First-principles data

Q: What does r2SCAN+SOC give for a (100) slab of Sr-Pt-Ga compound SrPtGa3 in Cmcm (12.6 Å slab) (remark: doubtful)?
A: The density of states within about 0.2 eV of the Fermi energy is 0.353 states/eV per atom.

Task: estimate the MS-B86bl result for a (110) slab of Nb8Ge (niobium germanide) in Fmmm (8.3 Å slab).
Answer: density of states within about 0.2 eV of the Fermi energy 0.954 states/eV per atom

Q: What does r2SCAN meta-GGA give for a (001) slab of Ni-Al compound Ni8Al in I4/mmm (7.0 Å slab)?
A: The density of states within about 0.2 eV of the Fermi energy is 1.202 states/eV per atom, the spin polarization near the Fermi level is -67.24 % and the maximum spin magnetic moment on a single atom is 0.716 Bohr magnetons.

Q: What does DFT (PBEsol) give for a (110) slab of Al-Y compound AlY in Pm-3m (10.1 Å slab)?
A: The density of states within about 0.2 eV of the Fermi energy is 0.593 states/eV per atom.

Task: estimate the vdW-DF-C09 result for a (010) slab of Y6AuSe5 (yttrium gold selenide) in C2/m (18.2 Å slab).
Answer: density of states within about 0.2 eV of the Fermi energy 0.393 states/eV per atom

Q: What does OFR2 give for ordered In0.5Ga0.5P0.25Sb0.75 in R-3m?
A: The density of states within about 0.2 eV of the Fermi energy is 0.478 states/eV per atom.

Task: estimate the DFT (PBEsol) result for a (110) slab of Mg-Ti-Zn compound MgTiZn2 in Fm-3m (11.1 Å slab).
Answer: density of states within about 0.2 eV of the Fermi energy 0.669 states/eV per atom

Task: estimate the r2SCAN meta-GGA result for a sheet of Nb2WS4Se2 in Cm (2 layers).
Answer: density of states within about 0.2 eV of the Fermi energy 0.630 states/eV per atom

Q: What does HSE06 hybrid DFT give for a (100) slab of Ta2Ru5As (tantalum ruthenium arsenide) in Pbam (5.4 Å slab)?
A: The density of states within about 0.2 eV of the Fermi energy is 0.566 states/eV per atom.

Task: estimate the BLYP result for the Hf-Ru-Au compound Hf2RuAu6 in C2/m.
Answer: density of states within about 0.2 eV of the Fermi energy 0.367 states/eV per atom

Task: estimate the DFT (PBEsol) result for the (11-20) surface of NiPt in P3m1 (6.7 Å film).
Answer: density of states within about 0.2 eV of the Fermi energy 1.672 states/eV per atom, spin polarization near the Fermi level -50.76 % and maximum spin magnetic moment on a single atom 0.894 Bohr magnetons

Q: What does r2SCAN+SOC give for a (110) slab of Au-Ag-Cu-In compound AuAgCuIn3 in C2/m (14.1 Å slab)?
A: The density of states within about 0.2 eV of the Fermi energy is 0.338 states/eV per atom.

Q: What does SOGGA give for a slab cut parallel to the (110) plane of Nb-Pt compound Nb8Pt (film thickness ~14 Å)?
A: The density of states within about 0.2 eV of the Fermi energy is 1.050 states/eV per atom.

Task: estimate the r2SCAN meta-GGA result for a slab cut parallel to the (11-20) plane of LiZrSe2 (lithium zirconium selenide) (film thickness ~11 Å).
Answer: density of states within about 0.2 eV of the Fermi energy 0.312 states/eV per atom

Q: What does r2SCAN meta-GGA give for Sc3PTe(010) surface in P2_1/m (3.9 Å slab)?
A: The density of states within about 0.2 eV of the Fermi energy is 0.897 states/eV per atom.

Task: estimate the BEEF-vdW result for CaLaIrCu in Amm2.
Answer: density of states within about 0.2 eV of the Fermi energy 0.581 states/eV per atom and mean magnitude of the group velocity on the Fermi surface 3.930 10⁵ m/s